First-principles data

With r2SCAN meta-GGA, we obtain for the 180° polarization domain wall on (21-30) in wurtzite-structure LiI (IDB* with kinks 2.5 u.c. apart, migration step = shift of the existing kinks) (remark: not checked against measurements) a domain-wall energy of 26.4 mJ/m², a domain-wall migration barrier per unit area of 19.3 mJ/m² and a polarization change across the domain wall of 43.9 μC cm⁻².